First-principles data

Crystal; Case; Method; Remark; Result
Ga-Zn-O in the amorphous phase (Ga:Zn at. ratio 1:5); "Zn atom (bonded to 3 O; 2.42 Å from the defect) at interstitial H (charge -1; as a hydroxyl; nearest metals Zn at 2.3 Å, Zn at 2.3 Å, Zn at 2.4 Å, Zn at 2.4 Å and Zn at 2.5 Å)"; LAK on r2SCAN geometries; "such values missed their lab check; a learned potential made the glass; it may ionize in a larger cell; metals trap two of the electrons, and in HSE06 such forms are almost never as stable as charge +1; includes a lasting rearrangement of the glass"; C_Q(⁶⁷Zn) -23.4 MHz
Ga-Zn-O in the amorphous phase (Ga:Zn at. ratio 1:1); "Zn atom (bonded to 5 O; 3.53 Å from the defect) at interstitial H (charge -1; as H on metal; nearest metals Zn at 1.6 Å, Zn at 1.8 Å, Ga at 3.1 Å, Ga at 3.2 Å and Zn at 3.3 Å)"; LAK on r2SCAN geometries; "such values missed their lab check; a learned potential made the glass; usually not the lowest form at this charge"; C_Q(⁶⁷Zn) 17.7 MHz
amorphous phase of In-Ga-Zn-O with 2:1:3 cation stoichiometry; "Zn atom (bonded to 4 O; 3.60 Å from the defect) at an O vacancy (charge +2; the missing O was bonded to 3 In and 1 Zn; nearest metals In at 2.2 Å, Zn at 2.4 Å, In at 2.4 Å, In at 2.5 Å and Zn at 2.8 Å)"; HSE06 on r2SCAN geometries; "such values missed their lab check; a learned potential made the glass"; C_Q(⁶⁷Zn) -16.5 MHz
amorphous phase of In-Ga-Zn-O with 2:3:1 cation stoichiometry; "Zn atom (neighbours O at 1.85, 1.93 and 2.28 Å; H at 1.64 Å; nearest metal Zn at 2.63 Å; 1.64 Å from the defect) at an O vacancy holding one H (charge -1; as H on metal; the missing O was bonded to 1 In, 1 Ga and 2 Zn; nearest metals Zn at 1.8 Å, Zn at 1.9 Å, Ga at 2.1 Å, In at 2.4 Å and In at 3.4 Å)"; r2SCAN; "such values missed their lab check; a learned potential made the glass; metals trap two of the electrons, and in HSE06 such forms are almost never as stable as charge +1"; "C_Q(⁶⁷Zn) 36.8 MHz; η (EFG) 0.69"
In-Zn-O in the amorphous phase (In:Zn at. ratio 1:5); "Zn atom (neighbours O at 1.97, 1.98 and 1.99 Å; H at 1.66 Å; nearest metal Zn at 2.80 Å; 1.66 Å from the defect) at interstitial H (charge -1; as H on metal; nearest metals Zn at 1.7 Å, Zn at 1.7 Å, Zn at 2.9 Å, Zn at 3.1 Å and Zn at 3.2 Å)"; HSE06 on r2SCAN geometries; "such values missed their lab check; a learned potential made the glass; usually not the lowest form at this charge"; "C_Q(⁶⁷Zn) 12.7 MHz; η (EFG) 0.44"
Ga-Zn-O in the amorphous phase (Ga:Zn at. ratio 1:2); "Zn atom (bonded to 5 O; to 4 O without the defect; 2.69 Å from the defect) at interstitial H (charge -1; as a hydroxyl; nearest metals Ga at 2.3 Å, Zn at 2.4 Å, Zn at 2.6 Å, Zn at 2.7 Å and Zn at 3.0 Å)"; LAK on r2SCAN geometries; "such values missed their lab check; a learned potential made the glass; metals trap two of the electrons, and in HSE06 such forms are almost never as stable as charge +1; includes a lasting rearrangement of the glass"; C_Q(⁶⁷Zn) -13.8 MHz
amorphous In-Ga-Zn oxide (In:Ga:Zn = 1:3:6); "Zn atom (with a share of the trapped electrons; neighbours O at 2.03, 2.06 and 2.07 Å; nearest metal Ga at 2.56 Å; 1.42 Å from the defect) at an O vacancy (charge 0; the missing O was bonded to 1 Ga and 3 Zn; nearest metals Zn at 1.4 Å, Ga at 1.6 Å, Zn at 2.4 Å, Zn at 2.6 Å and Zn at 3.3 Å)"; LAK on r2SCAN geometries; "such values missed their lab check; a learned potential made the glass; includes a lasting rearrangement of the glass; the sign means little, as η is near 1"; "C_Q(⁶⁷Zn) 13.1 MHz; η (EFG) 0.90"
amorphous InGaZnO4 of low density (5.24 g/cm³); "Zn atom (bonded to 3 O and 1 H; to 4 O without the defect; 1.82 Å from the defect) at an O vacancy holding two H (charge 0; as two H on metals; the missing O was bonded to 1 In, 1 Ga and 1 Zn; nearest metals Ga at 1.7 Å, Zn at 2.0 Å, In at 2.6 Å, Zn at 3.0 Å and In at 3.6 Å)"; LAK on r2SCAN geometries; "such values missed their lab check; a learned potential made the glass; includes a lasting rearrangement of the glass"; C_Q(⁶⁷Zn) 28.6 MHz
amorphous In-Zn oxide (In:Zn = 1:1); "Zn atom (with a share of the trapped electrons; neighbours O at 1.95, 1.98 and 2.06 Å; nearest metal In at 2.75 Å; 2.77 Å from the defect) at interstitial H (charge -1; as a hydroxyl; nearest metals Zn at 2.4 Å, Zn at 2.5 Å, Zn at 2.8 Å, Zn at 2.8 Å and Zn at 2.8 Å)"; r2SCAN; "such values missed their lab check; a learned potential made the glass; it may ionize in a larger cell; metals trap two of the electrons, and in HSE06 such forms are almost never as stable as charge +1"; "C_Q(⁶⁷Zn) 28.8 MHz; η (EFG) 0.14"
In-Zn-O in the amorphous phase (In:Zn at. ratio 2:1); Zn atom (bonded to 4 O at 1.89 to 2.17 Å), defect-free, melt-quenched sample 7; r2SCAN with semicore states; "such values missed their lab check; a learned potential made the glass; the sign means little, as η is near 1"; C_Q(⁶⁷Zn) 28.0 MHz
amorphous Ga-Zn oxide (Ga:Zn = 2:1); "Zn atom (bonded to 3 O; 3.79 Å from the defect) at interstitial H (charge -1; as H on metal; nearest metals Ga at 1.6 Å, Zn at 2.1 Å, Zn at 2.8 Å, Ga at 2.9 Å and Zn at 3.5 Å)"; r2SCAN; "such values missed their lab check; a learned potential made the glass; usually not the lowest form at this charge; includes a lasting rearrangement of the glass"; "C_Q(⁶⁷Zn) 59.2 MHz; η (EFG) 0.35"
In-Zn-O in the amorphous phase (In:Zn at. ratio 1:2); Zn atom (bonded to 4 O at 1.95 to 2.02 Å) (the lower in coupling of 2 such), defect-free, melt-quenched sample 7; r2SCAN with semicore states; "such values missed their lab check; a learned potential made the glass"; C_Q(⁶⁷Zn) -13.2 MHz
In-Zn-O in the amorphous phase (In:Zn at. ratio 5:1); "Zn atom (bonded to 4 O; 2.80 Å from the defect) at interstitial H (charge +1; as a hydroxyl; nearest metals Zn at 2.4 Å, In at 2.6 Å, In at 2.7 Å, In at 2.8 Å and Zn at 2.8 Å)"; HSE06 on r2SCAN geometries; "such values missed their lab check; a learned potential made the glass"; C_Q(⁶⁷Zn) -22.5 MHz
amorphous phase of In-Ga-Zn-O with 4:1:1 cation stoichiometry; "Zn atom (bonded to 4 O; to 5 O without the defect; 3.96 Å from the defect) at an O vacancy (charge +2; the missing O was bonded to 2 In and 1 Ga; nearest metals In at 2.0 Å, Ga at 2.1 Å, In at 2.7 Å, Zn at 3.1 Å and Ga at 3.1 Å)"; HSE06 on r2SCAN geometries; "such values missed their lab check; a learned potential made the glass; the sign means little, as η is near 1"; C_Q(⁶⁷Zn) -15.6 MHz
amorphous phase of In-Ga-Zn-O with 5:1:6 cation stoichiometry; "Zn atom (bonded to 4 O; 3.95 Å from the defect) at interstitial H (charge -1; as H on metal; nearest metals Zn at 1.6 Å, Zn at 1.7 Å, In at 3.1 Å, In at 3.4 Å and Zn at 3.4 Å)"; HSE06 on r2SCAN geometries; "such values missed their lab check; a learned potential made the glass; usually not the lowest form at this charge; includes a lasting rearrangement of the glass"; C_Q(⁶⁷Zn) -23.4 MHz
amorphous phase of In-Ga-Zn-O with 1:1:2 cation stoichiometry; "Zn atom (bonded to 5 O; 3.77 Å from the defect) at interstitial H (charge -1; as H on metal; nearest metals Ga at 1.7 Å, Zn at 1.8 Å, Zn at 2.3 Å, Ga at 2.4 Å and Ga at 3.5 Å)"; HSE06 on r2SCAN geometries; "such values missed their lab check; a learned potential made the glass; usually not the lowest form at this charge"; C_Q(⁶⁷Zn) 25.0 MHz
amorphous phase of In-Ga-Zn-O with 3:1:1 cation stoichiometry; Zn atom (bonded to 4 O at 1.84 to 2.01 Å), defect-free, melt-quenched sample 8; LAK on r2SCAN geometries; "such values missed their lab check; a learned potential made the glass; the sign means little, as η is near 1"; C_Q(⁶⁷Zn) 20.7 MHz
amorphous phase of In-Ga-Zn-O with 1:4:1 cation stoichiometry; "Zn atom (bonded to 5 O; to 4 O without the defect; 3.10 Å from the defect) at interstitial H (charge +1; as a hydroxyl; nearest metals Ga at 2.4 Å, In at 2.7 Å, Ga at 3.0 Å, Zn at 3.1 Å and Ga at 3.4 Å)"; LAK on r2SCAN geometries; "such values missed their lab check; a learned potential made the glass; the sign means little, as η is near 1"; C_Q(⁶⁷Zn) 29.7 MHz
Ga-Zn-O in the amorphous phase (Ga:Zn at. ratio 5:1); Zn atom (bonded to 4 O at 1.86 to 2.06 Å), defect-free, melt-quenched sample 4; LAK on r2SCAN geometries; "such values missed their lab check; a learned potential made the glass"; C_Q(⁶⁷Zn) -28.8 MHz
amorphous phase of In-Ga-Zn-O with 1:1:4 cation stoichiometry; "Zn atom (bonded to 4 O; 3.64 Å from the defect) at an O vacancy with one H 3.0 Å away (charge -1; as H on metal; the missing O was bonded to 1 In and 2 Zn; the metals nearest to the vacant site are In at 1.5 Å, Zn at 1.7 Å, Zn at 2.6 Å, Ga at 3.1 Å and Zn at 3.1 Å)"; LAK on r2SCAN geometries; "such values missed their lab check; a learned potential made the glass; metals trap two of the electrons, and in HSE06 such forms are almost never as stable as charge +1"; C_Q(⁶⁷Zn) 25.1 MHz
amorphous phase of In-Ga-Zn-O with 5:1:3 cation stoichiometry; Zn atom (bonded to 4 O at 1.94 to 2.06 Å), defect-free, melt-quenched sample 6; LAK on r2SCAN geometries; "such values missed their lab check; a learned potential made the glass"; C_Q(⁶⁷Zn) 20.1 MHz
amorphous phase of In-Ga-Zn-O with 3:1:2 cation stoichiometry; "Zn atom (bonded to 4 O; 3.46 Å from the defect) at interstitial H (charge -1; as a hydroxyl; nearest metals Ga at 2.3 Å, Zn at 2.5 Å, In at 2.6 Å, In at 2.8 Å and Zn at 2.8 Å)"; LAK on r2SCAN geometries; "such values missed their lab check; a learned potential made the glass; it may ionize in a larger cell; metals trap two of the electrons, and in HSE06 such forms are almost never as stable as charge +1"; C_Q(⁶⁷Zn) 12.7 MHz
amorphous phase of In-Ga-Zn-O with 1:2:1 cation stoichiometry; Zn atom (bonded to 4 O at 1.94 to 2.06 Å), defect-free, melt-quenched sample 7; LAK on r2SCAN geometries; "such values missed their lab check; a learned potential made the glass"; C_Q(⁶⁷Zn) 17.7 MHz
amorphous phase of In-Ga-Zn-O with 3:2:1 cation stoichiometry; "Zn atom (bonded to 4 O; 3.29 Å from the defect) at an O vacancy holding one H (charge +1; as H on metal; the missing O was bonded to 1 In, 2 Ga and 1 Zn; nearest metals Ga at 1.8 Å, In at 2.0 Å, Ga at 2.6 Å, Zn at 3.1 Å and Ga at 3.2 Å)"; HSE06 on r2SCAN geometries; "such values missed their lab check; a learned potential made the glass"; C_Q(⁶⁷Zn) 26.8 MHz